Computed values

## Si(110):H with a single H on every topmost Si atom, surface Si atom (bonded to 3 Si, and to O of the adsorbate; level with the adsorbate-free surface's top heavy atom) beside reacted acetic acid (turned into C2H5O2 (with H from the slab, on Si)), adsorbate coverage of 0.80 per nm²
r²SCAN+rVV10 results
remark: other products may be lower
d_min(Si–Si): 2.34 Å
Si-Si bond length (max): 2.35 Å
d(Si–O_ads): 1.67 Å

## bcc W(110) with 7.9 O atoms per nm², deposited at random and annealed, mean of 2 samples, 114 Å² surface cell
r²SCAN + Boltzmann transport results
remark: this method missed its lab check
surface diffuseness 1 − p (0 = fully specular): 0.568
one surface's contribution to (ρ − ρ_0)d in a thick film, averaged over all current directions: 8.26 μΩ cm nm
thickness-normalised excess resistivity Δρ·d for one surface of a thick film, current in the [001] direction: 11.06 μΩ cm nm
thickness-normalised excess resistivity Δρ·d for one surface of a thick film, current in the [11̄0] direction: 5.46 μΩ cm nm

## underdense amorphous InGaZnO₄ of density 4.75 g/cm³, O atom (bonded to 2 In and 1 Zn; 3.41 Å from the defect) at an O vacancy (charge +2; the missing O was bonded to 2 In and 1 Ga; nearest metals In at 2.2 Å, Ga at 2.3 Å, Zn at 2.8 Å and In at 3.3 Å)
HSE06 on r²SCAN geometries results
remark: such values missed their lab check; a learned potential made the glass; includes a lasting rearrangement of the glass
C_Q(¹⁷O): 4.64 MHz

## electron-impact cracking of IrH(PF₃) gas to Ir(PF₃)⁺ + H + 2e⁻
B2GP-PLYP-D3(BJ)//ωB97X-D3(BJ) results
remark: not checked against measurements; includes a large, rough spin-orbit shift
minimum energy thermochemically required for the reaction at 0 K: 11.15 eV

## Cl at the coincidence interface of Ru(0001) with Al-terminated α-Al2O3(0001), Γ = 1/0.76 atoms/nm², 3:1 interface supercell, twisted by 30°, Al₂O₃ lattice strained -1.6% and -1.6%
DFT (r2SCAN) results
remark: not checked against measurements; an idealized interface, with no sites tried inside the Al2O3; the cell's two interfaces act on each other across the thin layer; a lower structure may exist
segregation energy at the most stable site, relative to a substitutional site in bulk Ru (negative = favorable segregation): -1.79 eV

## Si–N bond-breaking reaction between H₃PO₄ and Si(NH₂)₂(OH)-N(SiH₃)₂ (silicon nitride in the cluster approximation) under aqueous conditions, plus 3 explicit H2O, etchant conc. 1 M, proceeding associatively
ωB97M-V/C-PCM//B3LYP-D4 results
remark: this method missed its lab check
relative Gibbs energy of the pre-reactive complex (25 °C, separated reactants as zero): 4.3 kJ mol⁻¹
Gibbs energy of activation Δ‡G for TS1 measured from the isolated reactants (formation of the Si-O bond, 25 °C): 7.6 kJ mol⁻¹
Gibbs energy change from the separated reactants to the first intermediate (adduct) at 25 °C: -16.9 kJ mol⁻¹
G(TS2) − G(separated reactants) for H transfer at 25 °C: 15.2 kJ mol⁻¹
ΔG of the second intermediate vs. separated reactants (adduct, 25 °C): -5.6 kJ mol⁻¹
G(TS3, Si-N breaking) − ΣG(isolated reactants) at 25 °C: -0.7 kJ mol⁻¹

## RuAl (Pm-3m), Ar trapped at a vacancy of Ru
RPBE on rescaled r²SCAN geometries results
remark: not checked against measurements; the small cell strains the interstitial, raising its energy
log10 of the vacancy concentration per host atom required to trap 50% of the Ar at 100 °C: -77.3
log10 of the vacancy concentration per host atom required to trap 50% of the Ar at 400 °C: -42.8
log10 of the vacancy concentration per host atom required to trap 50% of the Ar at 800 °C: -26.8

## amorphous Si₃N₄ surface with 4.3 NH₂ nm⁻² and 4.3 NH nm⁻², reaction [C2H2N3]* + MoO2Cl2 → Cl* + [C2H2N3]MoO2Cl at a full inhibitor layer of 1,2,4-triazole (bound by triazole + NH2* → C2H2N3* + NH3; 3.4 per nm²), less one molecule per cell,, 1.16 nm² supercell, gas pressure 10 Pa
transition-state theory on HSE06-D3(BJ)//r²SCAN+rVV10 results
remark: not checked against measurements; its edge-sharing tetrahedra may be unusually reactive; one patch of a glass that a learned potential made; the slab has a lower form; with estimated vibrations
log10 of the rate constant from the adsorbed state in s⁻¹ at 400 °C: -8.1